formula; system; functional; remark; σ_11 for bulk material strained to match the film (axis 1 along the 7.07 Å in-plane cell edge, tension positive) [GPa]; bulk in-plane stress normal to the 7.07 Å cell axis at the film's strain (negative if compressive) [GPa]; bulk shear stress magnitude τ at the same strain (in-plane, along the 7.07 Å cell edge) [GPa]
a free-standing (111) film of 5 cation layers cut from polar orthorhombic (Pca21) ZrO2; polar axis c, at -1.5% biaxial strain, bare; r2SCAN+rVV10; not checked against measurements; -5.73; -6.49; 0.50